First-principles data

| crystal | symmetry | case | functional | remark | ΔE<sub>sub</sub> [eV] |
|---|---|---|---|---|---|
| CIn<sub>2</sub>La<sub>6</sub> | Fm-3m | substitutional Zn impurity at the In site (ZnIn), 1 out of 8 | HSE | - | 1.42 |
| Ti12AgZn3 | P4/mmm | Li substituting for Zn (site 1 of 2), 1 in 6 | r²SCAN | - | 1.93 |
| Mo7CrN8 | P3m1 | In substituting for Mo (site 3 of 3), 1 in 14 | TM | doubtful: it includes the strain energy of another functional's geometry | 3.76 |
| Cr2B | I4/mcm | Co substituting for Cr, 1 in 16 | GGA-PBEsol | - | 0.19 |
| BeCdMg<sub>2</sub>S<sub>4</sub> | R3m | substitutional In impurity at the Cd site (InCd) (site 1 of 2), 1 out of 6 | SOGGA | doubtful: it includes the strain energy of another functional's geometry | 1.23 |
| As<sub>2</sub>Ga<sub>4</sub>PSb | Pm | substitutional Ge impurity at the As site (GeAs) (site 1 of 2), 1 out of 8 | HSE | doubtful | 1.43 |
| monoclinic barium orthotitanate | - | substitutional Fe impurity at the Ti site (FeTi), 1 out of 4 | r2SCAN+rVV10 | doubtful: it includes the strain energy of another functional's geometry | 6.00 |
| ZrGa2-type Al<sub>2</sub>Ti | - | substitutional As impurity at the Al site (AsAl) (site 3 of 3), 1 out of 24 | GGA-PBEsol | - | -0.04 |
| ZrSn3S6Te2 | Cm | Cl substituting for S (site 2 of 4), 1 in 12 | r²SCAN | - | -0.65 |
| sodium chloride | Immm | substitutional Te impurity at the Cl site (TeCl), (110)-oriented, in-plane biaxial strain of +0.75%, 1 of 16 sites doped | PET-OMat-S (machine-learned potential) | - | 3.99 |
| AuBr<sub>2</sub>Se<sub>6</sub> | P-1 | substitutional Te impurity at the Br site (TeBr), 1 out of 6 | rVV10 | - | 0.80 |
| ClNaO<sub>2</sub> | C2/c | substitutional Br impurity at the Cl site (BrCl), 1 out of 6 | r2SCAN+D3(BJ) | - | 0.13 |